| formula | system | theory | remark | kB T² d ln k/dT for the reaction from the adsorbed state at 250 °C [eV] | log10[k(250 °C)/s⁻¹] for the adsorbed precursor state reacting | decadic logarithm of the reverse reaction rate constant, k in s⁻¹, at 250 °C | base-10 logarithm of the reactive sticking coefficient, 250 °C |
|---|---|---|---|---|---|---|---|
| amorphous SiO₂ with 4.1 OH/nm² | reaction O-H* + HfCl4 → O-HfCl3* + HCl at a full inhibitor layer of benzotriazole (bound by benzotriazole + OH* → C6H4N3* + H2O; 2.1 per nm²), at a gas pressure of 10 Pa, in a 1.45 nm² simulation cell | transition-state theory on ωB97M-V//r²SCAN+rVV10 | not checked against measurements; one patch of a glass that a learned potential made; the slab has a lower form; with estimated vibrations | 0.94 | 4.1 | 12.5 | -1.4 |